Computed values

Pb3Cd2Te5 in R-3m by HSE -> enthalpy of formation -0.43 eV per atom